First-principles data

At the DFT (PBEsol) level, W2Fe3P (space group P63/mmc) shows a formation energy of -0.31 eV atom⁻¹.

According to HSE06 hybrid DFT, In₂CS (space group I4̄2d) has a formation energy of 0.09 eV atom⁻¹.